Simulation summary

Formula  Symmetry  Case  Theory  Remark  Result
amorphous indium gallium zinc oxide with an atomic ratio of In:Ga:Zn = 1:3:6  -  O atom (bonded to 1 In, 1 Ga and 1 Zn; 3.97 Å from the defect) at interstitial H (charge -1; as a hydroxyl; nearest metals Zn at 2.5 Å, Zn at 2.6 Å, In at 2.7 Å, Ga at 3.0 Å and Zn at 3.0 Å)  HSE06 on r2SCAN geometries  such values missed their lab check; a learned potential made the glass; it may ionize in a larger cell; metals trap two of the electrons, and in HSE06 such forms are almost never as stable as charge +1; includes a lasting rearrangement of the glass  ¹⁷O quadrupole coupling C_Q (eQV_zz/h) 5.65 MHz
cluster of 4 Co atoms on the clean W termination of WC(0001)  -  not reacted with the substrate  RPBE  the same calculation in r2SCAN+rVV10 missed its lab check  energy of the heaped or upright form less the flat-lying form 0.99 eV
Al5Y3O12 garnet  -  tantalum at the yttrium position  HSE06 hybrid DFT  -  d_NN(Ta–O) at q = -1 2.22 Å; off-center displacement of Ta (charge state -1) 0.24 Å
HfO2  Pca21  oxygen vacancy, O site type: 4 × Hf at mean 2.18 Å, spin polarization 0 μB at q = 0 and 1 μB at q = -1  r2SCAN meta-GGA  such energies were too low in their lab check  E_opt (vertical), electron photoionization to the conduction band from charge -1 1.28 eV; vertical luminescence energy for valence-band hole capture, initial defect charge -1 3.66 eV
ordered Hf0.5Zr0.5O2  Pc  tantalum at the hafnium position neighboring nitrogen at the oxygen position, polar orthorhombic phase, Hf and Zr in alternate (001) planes, charge 0, at a 4-fold site of O, C1 symmetry, local vibrational mode: the only one  r2SCAN meta-GGA  may lie within the host's longitudinal optical band  fractional contribution of the defect's nitrogen atom to the kinetic energy of the mode 0.50; mode kinetic energy fraction on O at 2.50 Å from the defect's N 0.18; kinetic energy distribution (KED) fraction for one oxygen atom in the vicinity of the defect 0.08; mode kinetic energy fraction on O at 2.51 Å from the defect's N 0.03; mode kinetic energy fraction on O at 2.62 Å from the defect's N 0.02
clean TiN(100) surface  -  C atom (bonded to 3 H and N; one of 3 alike) of intact adsorbed NMe3, coverage 0.86 × 10¹⁴ cm⁻²  PBEsol ΔSCF on r2SCAN+rVV10 geometries  its lab check passed, but had no case like this; the hole is probably overscreened in this small cell  E_B(C 1s) (E_F = 0, calibrated to one experimental line) 286.88 eV
a-InGaZnO4 obtained at a quenching rate of 270 K ps⁻¹  -  Ga atom (bonded to 4 O at 1.85 to 1.89 Å), quenched structure 6, no defects  HSE06 on r2SCAN geometries  such values missed their lab check; a learned potential made the glass  ⁷¹Ga quadrupole coupling C_Q (eQV_zz/h) 22.0 MHz
hexagonal SiC (4H, P6₃mc) containing 3.8×10²⁰ B atoms/cm³ in place of 0.781% of the C atoms  -  periodic supercell, dopant charge state q = 0, k site next to 4 Si, undoped r2SCAN cell parameters, site point group 3m, SOC not included  TASK on r2SCAN geometries  not checked against measurements; another form is close in energy, and other methods may prefer it; its carriers are neither clearly free nor bound  energy shift of the bottom of the conduction band on doping, with the cores of the host atoms lined up 0.022 eV; CBM spectral weight 99 %; projection of the CBM state onto B 0.3 %; conduction band edge spin splitting (minority minus majority) 0.002 eV
pair of neutral Mg and Y atoms in vacuum  -  lowest unrestricted SCF solution located  scalar-relativistic Hartree-Fock  unlike r2SCAN's  2M_S at R = 2.4 Å 1; 2M_S at R = 2.6 Å 1; 2M_S at R = 2.8 Å 1
the gas-phase ligand exchange AlF3 + Si2H6 → AlHF2 + SiH3SiH2F  -  -  ωB97M-V//ωB97X-D3(BJ)  -  Eckart transmission coefficient for the highest-energy transition state at 100 °C 1; Eckart transmission coefficient for the highest-energy transition state at 200 °C 1; Eckart transmission coefficient for the highest-energy transition state at 300 °C 1; Eckart transmission coefficient for the highest-energy transition state at 400 °C 1
AlMe3 adsorbed on amorphous Ta2O5 with 4.7 OH per nm²  -  coverage 0.79 per nm², intact  HSE06-D3//r2SCAN+rVV10  not checked against measurements; one small patch, and a learned potential made the glass; the surface is metastable, as it has a lower form  E_ads (vs. ½ Al2Me6) -1.36 eV
gas-phase dissociative ionization e⁻ + GeH2Et2 → GeH2Et + C2H5⁺ + 2 e⁻  -  -  PBE0-D3(BJ)//ωB97X-D3(BJ)  not checked against measurements  thermochemical threshold at 0 K 11.24 eV
gas-phase reaction Al(CH2SiMe3)Cl2 → AlCl2 + CH2SiMe3  -  -  a collision-limit estimate on r2SCAN-D4//PBE0-D3(BJ)  not checked against measurements  log10 of the upper-bound first-order rate constant (s⁻¹) in the high-pressure limit at 200 °C -16.6; log10 of the upper-bound first-order rate constant (s⁻¹) in the high-pressure limit at 300 °C -10.2; log10 of the upper-bound first-order rate constant (s⁻¹) in the high-pressure limit at 400 °C -5.7
isolated Mo_ad on Cu(100) with a 1/4 ML C adlayer  -  -  r2SCAN+rVV10  this method missed its lab check on metal adatoms; the added element's arrangement is assumed; one such structure, met by chance  adsorption energy from the free atom, once it has entered or rearranged the surface -4.413 eV
a-SiCN:H with 39 at.% H (modeled as Si36N22C28H54)  -  reaction Si-N + HF → Si-F + H-N of one molecule with one Si-N bond, at one 1.76 Å bond chosen for a low-energy saddle point, where the attacked Si has 1 H, 1 N and 2 C neighbours and the leaving N has 3 Si, its other bonds lying at 106° and 117° to this one  r2SCAN on r2SCAN+rVV10 geometries  barely checked against measurements; the glass is a bond-switching model; probably about 0.2 eV too low, to judge by coupled cluster on molecules; the highest of 2 saddles  transition state energy E_TS (referenced to the free gas and pristine glass) -0.05 eV; activation energy E_a from the lowest-energy pre-reaction state at the bond 0.31 eV
reaction 2 Ru(dmbd)(CO)3(g) + 3 SiH3CH3(g) → Ru2Si3(s) + 15/2 C2H2(g) + 6 CO(g) + 23/2 H2(g)  -  dmbd: 2,3-dimethylbutadiene  r2SCAN+rVV10//rev-vdW-DF2  this method missed its lab check, putting depositions too far uphill  ΔE_el for the reaction 25.50 eV; ΔG_rxn (200 °C, each gas at 1 bar) 10.09 eV; ΔG_rxn (300 °C, each gas at 1 bar) 7.40 eV; ΔG_rxn (400 °C, each gas at 1 bar) 4.69 eV
Cl-terminated Si(001)-(2×1) except at the reaction site  -  reaction SiH2I2(g) → SiH2I* + I* (dissociative adsorption) at the two atoms of one dimer (bare Si and bare Si), slab model with a 2.36 nm² lateral cell  RPBE//r2SCAN+rVV10  not checked against measurements  pre-reaction adsorption energy, negative when bound -0.10 eV; energy of the product relative to the separated reactants -1.16 eV
amorphous indium gallium zinc oxide with an atomic ratio of In:Ga:Zn = 3:1:2  -  O atom (bonded to 3 In and 1 Zn at 1.99 to 2.31 Å), quenched structure 1, no defects  LAK on r2SCAN geometries  such values missed their lab check; a learned potential made the glass  ¹⁷O quadrupole coupling C_Q (eQV_zz/h) -1.24 MHz
gaseous GeH2(vinyl)  -  name: dihydrido(vinyl)germanium  ωB97M-V//ωB97X-D3(BJ)  not checked against measurements  first vertical ionization energy 7.82 eV; adiabatic ionization energy 7.08 eV; vertical electron affinity 0.94 eV; adiabatic electron affinity EA_ad 1.58 eV; vertical detachment energy of the anion 2.09 eV
α-cristobalite SiO2(101) with 4.9 single silanols per nm²  -  band of the Mo-Cl stretch of Cl bonded to Mo (mixed with the skeletal bend at Mo bonded to three Cl and two O; one mode per cell) at the reacting site after the step O-MoCl4* + H2O → O-MoCl3(OH)* + HCl (earlier: MoCl5 binds at O-H and loses Cl as HCl), 1.6 nm² cell  DFT (PBEsol)  the product may have lower forms  ⟨d⟩ of the stretching bonds 2.255 Å
Me2AlCl on Ge(111) whose top Ge atoms each carry one Cl  -  non-dissociative adsorption, θ = 0.80 nm⁻²  rev-vdW-DF2//r2SCAN+rVV10  not checked against measurements; counts from the monomer, though the vapour can be largely dimers  ΔE_ads (negative means binding) -0.34 eV
4H-SiC  P63mc  hydrogen interstitial defect neighboring a carbon-on-silicon antisite, 4H polytype, charge 0, spin 1/2, on the hexagonal site of Si, about Cs symmetry, nucleus: Si with 4 C at 1.88 to 1.94 Å, 3.05 Å from the atom with the most spin, mean of 2 alike  HSE06 hybrid DFT  -  atomic spin population (Voronoi partitioning) 0.015 electrons; s contribution to the site's PAW-sphere spin magnetisation 0.003 electrons; p-projected spin magnetization within the atom's PAW sphere 0.004 electrons; d contribution to the site's PAW-sphere spin magnetisation 0.002 electrons
O2 on Ni(111)  -  -  RPBE//rev-vdW-DF2  the same calculation in rev-vdW-DF2 missed its lab check on binding energies  harmonic-oscillator adsorption free energy at 10 Pa, 200 °C 0.30 eV; harmonic-oscillator adsorption free energy at 10 Pa, 300 °C 0.54 eV; harmonic-oscillator adsorption free energy at 10 Pa, 400 °C 0.79 eV
Chevrel phase Mo6LuS8  -  r2SCAN-optimized geometry  HSE06 + Boltzmann transport with a constant mean free path  the same calculation in r2SCAN missed its lab check; so anisotropic that a polycrystal's value can lie far from the mean  weak-field ordinary Hall coefficient at 295 K with the magnetic field along the a axis 12.8 ×10⁻¹⁰ m³/C; normal Hall coefficient at 295 K in a weak magnetic field parallel to c (negative for n-type conduction) 21.6 ×10⁻¹⁰ m³/C; directional mean of the ordinary Hall coefficient for ω_cτ ≪ 1 at 295 K (R_H < 0 for electrons) 15.7 ×10⁻¹⁰ m³/C